Calculated properties

Crystal; Method; Remark; a-axis electron mean free path at 295 K, ρλ/ρ_ph [nm]; EMFP at 295 K, ∥ c (ρλ product / phonon-limited resistivity) [nm]; Current-weighted electron MFP along a at 295 K [nm]; c-axis electron mean free path at 295 K (current-weighted average) [nm]
CaCu5-type YCu₅; r²SCAN+SOC + Boltzmann transport; the same calculation in r2SCAN missed its lab check; 11.3; 11.1; 11.8; 11.8